## (11-20)-oriented GaTi4C2S surface (space group P-6m2, #187), 6.2-Å-thick slab
HSE results
computed bandgap energy: 0.00 eV

## CuGeAsS (space group R3m), (11-20) surface, 9.6 Å film
HSE results
computed bandgap energy: 0.84 eV

## (101)-oriented V4SiSb2 surface (space group I4/mcm, #140), 8.4-Å-thick slab
GGA-PBEsol results
computed bandgap energy: 0.00 eV

## Zn3BeSe4 (space group P-43m, #215)
r²SCAN results
computed bandgap energy: 2.48 eV

## TiCrN (space group P4/nmm), (100) surface, 4.4 Å film
HSE results
remark: doubtful
computed bandgap energy: 0.00 eV

## AlSiP3 (space group Pnma), (001) surface, 6.1 Å film
HSE03 results
computed bandgap energy: 1.68 eV

## V2Mo, (110) film, about 11 Å thick, with Ge for the outermost V
r²SCAN results
computed bandgap energy: 0.00 eV

## Au4PtCr3 (space group Cmmm, #65)
GGA-PBEsol results
remark: not the ground state; doubtful: it relaxed to a cell whose proportions differ from the given one's by over 8%
computed bandgap energy: 0.00 eV

## W2Ta3Hf3C8 (space group P2/m, #10)
HISS+SOC results
computed bandgap energy: 0.00 eV

## (100)-oriented RhLaMgGe2 surface (space group I-4m2, #119), 10.4-Å-thick slab
HSEsol results
computed bandgap energy: 0.00 eV

## (110)-oriented CuPt3 surface (space group P4/mmm, #123), 9.7-Å-thick slab
vdW-DF3-opt2 results
computed bandgap energy: 0.00 eV

## nickel disilicide, slab cut parallel to the (311) plane, roughly 15 angstroms thick
HISS results
computed bandgap energy: 0.00 eV

## Al8C2S7O (space group Cm, #8)
GGA-PBEsol results
computed bandgap energy: 1.87 eV

## (100)-oriented Zn2Hg2MgTe5 surface (space group Imm2, #44), 4.4-Å-thick slab
HSE results
computed bandgap energy: 2.26 eV

## Zn8Mg2Se2TeS7 (space group Pm, #6)
HSE results
computed bandgap energy: 2.05 eV

## TaZr3S8 (space group R-3m, #166)
r²SCAN+D3(BJ)-ATM results
computed bandgap energy: 0.00 eV